Crystal; Symmetry; System; Functional; Remark; Result
TiHf2NbO8; No. 65; neutral O-site vacancy (next to 2 Hf and 1 Nb), 24-atom cell, from the pure elements; HSE06; doubtful: it includes the strain energy of another functional's geometry; formation energy 7.6 eV
Rh7Ni; No. 225; Zn-for-Ni substitution, 1 in 4; PBEsol; -; substitution energy -0.8 eV
ordered In0.75Al0.25Sb; No. 156; -; HSE06; -; theoretical band gap 0.7 eV
ordered Cd0.5Zn0.5S0.25Se0.75; No. 160; Te-for-Se substitution (next to 4 Zn), 1 in 12; DD-r2SCANH; -; "theoretical widest gap near the Fermi level 2.003 eV; theoretical gap between filled and empty levels 2.003 eV"